Calculated properties

Co2TlSe2 (I4/mmm)
functional: PBEsol+SOC
magnetization M: 0.31 μB/atom

SrMgAu (001) (Pnma), 13.4 Å slab
functional: LDA
remark: doubtful
DOS within ~0.2 eV of EF: 0.591 states/eV per atom

Pd4Al (P213), (001) surface, 9.9 Å film
functional: PBEsol
DOS within ~0.2 eV of EF: 0.589 states/eV per atom

Zr4Zn2In5 (P2/m)
functional: r²SCAN
average distance d_avg from Zr to the 12 nearest atoms: 3.088 Å

Cu2ZnI4 (I-42m), I_Cu (q = 0), 35 atoms per supercell
functional: r²SCAN
average outward relaxation of the first-neighbor shell around the defect: 0.444 Å
maximum host-atom displacement: 0.869 Å

VMo2RuCN (Imm2)
functional: SevenNet-l3i5 (machine-learned potential)
cell volume per atom: 11.9 A^3/atom

La2FeAlO6 (R-3), Al_Fe (q = 0), 40 atoms per supercell
functional: r²SCAN
remark: not the ground state
total magnetic moment per cell: 15 μB
maximum local spin moment: 4.045 μB

IrSbTe (P213), (001) surface, 9.6 Å film
functional: HSE06
IP: 5.08 eV

Mg2AuGaSe4 (100) (I-42m), 5.9 Å slab
functional: r²SCAN
surface formation energy: 0.55 J/m2

IrAu2Zn5 (100) (I4/mmm), 8.0 Å slab
functional: HSE06
theoretical band-gap energy: 0.00 eV

NbPd4 (100) (I4/m), 12.5 Å slab
functional: HSE06
theoretical band-gap energy: 0.00 eV

La2Sn2O7 pyrochlore, Ta_La, 1 of 8 replaced
functional: r²SCAN
a-axis length: 10.70 Å
change in cell volume per atom: -0.867 %

ZrAgAl (P-62m)
functional: PET-OMAD-S (machine-learned potential)
elastic stiffness constant C44: 73.04 GPa
Poisson's ratio (Voigt–Reuss–Hill average): 0.307
polycrystalline longitudinal elastic wave velocity vl: 5.231 km s⁻¹
transverse sound velocity vt of the polycrystalline aggregate: 2.761 km s⁻¹
Debye temperature from elastic constants: 348.8 K

RbCuFCl2 (I4/mcm), (100) surface, 10.9 Å film
functional: HSE06
theoretical band-gap energy: 0.00 eV

Sn4S3Se3Te2 (Pm), Vac_Sn (q = 0) (next to 2 S and 4 Se), 24 atoms per supercell
functional: rVV10
DOS within ~0.4 eV of EF: 0.318 states/eV per atom

ordered Sr0.5Ca2.5Sn5 (Amm2)
functional: PBEsol
theoretical band-gap energy: 0.00 eV

Tl2TiO3 (100) (Pnma), 6.3 Å slab
functional: N12-SX
IP: 5.58 eV

Ta5Pt (100) (C2/m), 14.4 Å slab
functional: EAM (force field)
surface formation energy: 2.54 J/m2

CaBiS2Br (C2/m)
functional: PBEsol
bulk modulus K: 35 GPa

Na5NpO6 (C2/m), Mg substituting for Na (site 3 of 3), 1 in 15
functional: PBEsol+U
total magnetic moment per cell: 1 μB
maximum local spin moment: 0.575 μB

Ni6Cu7Al (Amm2)
functional: PET-OMat-S (machine-learned potential)
Hill shear modulus: 60.48 GPa
polycrystalline Young's modulus (Hill): 161.9 GPa
Poisson's ratio (Voigt–Reuss–Hill average): 0.338

Sr3Mg4La (P4/mmm), Ca_Sr (8-fold site), 1 of 12 replaced
functional: r²SCAN
DOS within ~0.4 eV of EF: 0.897 states/eV per atom

Mg2Cd2ZnTe5 (Cm), Se_Te (site 1 of 5), 1 of 15 replaced
functional: r²SCAN
substitutional energy: -0.64 eV

Pb4Cd2Se5Te (10-10) (P-3m1), 7.4 Å slab
functional: PBEsol
surface formation energy: 0.45 J/m2

Eu3B2O6 (R-3c), Vac_Eu (q = 0), 44-atom simulation cell, with respect to the elemental phases
functional: PBEsol
formation enthalpy: 0.82 eV

RuB (10-10) (P63/mmc), 12.3 Å slab
functional: HSE12s
DOS within ~0.2 eV of EF: 0.278 states/eV per atom

Ti2Sn (P63/mmc), Lu_Sn, 1 of 12 replaced
functional: HSE06
substitutional energy: 2.57 eV

A15 Mo3Sn, La_Mo, 8.33% La-doped
functional: r²SCAN
a-axis length: 5.189 Å
doped-site bond distance d_avg, averaged over the 14 nearest neighbours: 3.082 Å
change in cell volume per atom: 5.763 %

Cs2SnHg2Te4 (C2/m), (010) surface, 7.0 Å film
functional: r²SCAN
surface formation energy: 0.18 J/m2

ordered Ta0.8Nb0.2Mo (P4/mmm)
functional: MACE-MPA-0 (machine-learned potential)
Hill shear modulus: 76.84 GPa
polycrystalline Young's modulus (Hill): 210.4 GPa
elastic stiffness constant C11: 468.3 GPa
elastic stiffness constant C12: 167.6 GPa
elastic stiffness constant C13: 168.3 GPa
elastic stiffness constant C33: 470.4 GPa

TiTe4 (P4/mcc)
functional: MACE-MPA-0 (machine-learned potential)
heat of formation: -0.49 eV per atom

Ba2In2Bi2P (C2/m)
functional: PET-OMAD-S (machine-learned potential)
lowest optical phonon frequency at Γ (imaginary shown as negative): 31.27 1/cm